B6 Cr2 Sc1 in P6/mmm, no. 191 by r2SCAN -> minimum B–B interatomic distance 1.68 Å, minimum Cr–B interatomic distance 2.36 Å, minimum Sc–B interatomic distance 2.39 Å
Cr2 Mn1 Ru1 in P4mm, no. 99 by r2SCAN -> minimum Cr–Ru interatomic distance 2.57 Å, minimum Cr–Mn interatomic distance 2.59 Å
SrCaInAl in F-43m by r2SCAN -> minimum Ca–Al interatomic distance 3.37 Å, minimum Ca–In interatomic distance 3.37 Å, minimum Sr–In interatomic distance 3.37 Å
Ca2 Ni3 Si4 Zn1 in P-4m2, no. 115 by r2SCAN -> minimum Ni–Si interatomic distance 2.31 Å, minimum Zn–Si interatomic distance 2.42 Å, minimum Ca–Si interatomic distance 3.02 Å